W (110), bare, reaction HfCl4 → HfCl3* + Cl* at a full inhibitor layer of HCOOH (bound by HCOOH → CHO2* + ½ H2; 7.4 per nm²), 1.48 nm² surface unit cell | r²SCAN+rVV10 (remark: the inhibitors move aside, over an unknown barrier) | length of the reacting Hf–Cl bond in the transition-state structure 2.66 Å | length of the reacting Cl–W bond in the transition-state structure 3.36 Å
bare Ru(0001), reaction HfCl4 → HfCl3* + Cl* at a full inhibitor layer of benzaldehyde (bound by benzaldehyde → C7H5O* + ½ H2; 2.5 per nm²), less one molecule per cell,, 1.57 nm² cell | r²SCAN+rVV10 (remark: an unconfirmed saddle; the inhibitors move aside, over an unknown barrier) | length of the reacting Hf–Cl bond in the transition-state structure 3.02 Å | length of the reacting Hf–Ru bond in the transition-state structure 2.80 Å | length of the reacting Cl–Ru bond in the transition-state structure 3.56 Å
Cu (111), bare, reaction HfCl4 → HfCl3* + Cl* at a full inhibitor layer of acetylacetone (enol) (bound by Hacac → C5H7O2* + ½ H2; 2.7 per nm²), less one molecule per cell,, 1.48 nm² surface unit cell | r²SCAN+rVV10 | length of the reacting Hf–Cl bond in the transition-state structure 3.02 Å | length of the reacting Cl–Cu bond in the transition-state structure 2.40 Å